crystal	space group	case	theory	result	experimental value
Li2VOF4	Cmcm	-	r²SCAN+U	volume per atom 11.2 Å³ per atom	-
Gd(TeO3)F	P21/m	-	r²SCAN	volume per atom 18.4 Å³ per atom	-
B2 ScAl	Pm3̄m	-	r²SCAN	theoretical density 3.12 g/cm³; cohesive energy of the solid 4.28 eV atom⁻¹; DOS at E_F 0.36 per eV per atom	-
rutile-type manganous fluoride	-	transition: Néel	r²SCAN+U fit to orders, Monte Carlo	T_N from exchange constants fitted to spin-configuration energies 59 K	Néel temperature = 67.7 K (rutile)
Rb2NaLuF6	Fm-3m	-	GGA-PBE	volume per atom 17.9 Å³ per atom	-
Rb₂V₅O₁₀	P1	-	r²SCAN+U	theoretical density 3.86 g/cm³; energy relative to competing phases 45 meV/atom	-
KTl	R3m	-	r²SCAN	net spin moment 0.07 μB/atom	-
Mn₃O₈	P3̄	-	r²SCAN+U	largest atom-resolved magnetic moment 3.17 Bohr magnetons; magnetization 0.40 T; magnitude of the spin polarization at the Fermi level 100 %; energy of the lowest non-ferromagnetic order relative to the ferromagnetic state 6 meV per magnetic atom	-
calcium fluorotitanate (CaTiF₆)	R3̄	-	r²SCAN+U	formation energy per atom -3.89 eV atom⁻¹	-
SrNi₃O₆	C2/m	-	r²SCAN	theoretical density 4.91 g/cm³; energy relative to competing phases 0 meV/atom; cohesive energy of the solid 4.79 eV atom⁻¹	-
BaMn7O12	Pm	-	r²SCAN	volume per atom 12.7 Å³ per atom	-
ScRhSi₂	Pnma	-	GGA-PBE	formation energy per atom -0.92 eV atom⁻¹	-
TiVMn	Cmcm	-	r²SCAN	volume per atom 14.4 Å³ per atom	-
Hf₂ZrAlN	Cmcm	-	r²SCAN	net spin moment 0.00 μB/atom	-
Na₄SI₂	P3̄m1	-	HSEsol	volume per atom 33.0 Å³ per atom	-
Cu₃S₈	R3̄	-	r²SCAN+rVV10	theoretical density 3.96 g/cm³; energy relative to competing phases 80 meV/atom; cohesive energy of the solid 3.46 eV atom⁻¹; DOS at E_F 0.66 per eV per atom	-